α-cristobalite SiO2(101) with 2.4 OSiMe3 and 2.4 OH per nm², band of the umbrella of CH3 bonded to Si (the lower in wavenumber of 2 such; one mode per cell) at the reacting site after the step O-H* + HfCl4 → O-HfCl3* + HCl, 1.6 nm² cell by GGA-PBEsol (remark: such values missed their lab check in r2SCAN+rVV10; one of several forms of this termination; the product may have lower forms) -> vibrational frequency in the harmonic approximation 1151 1/cm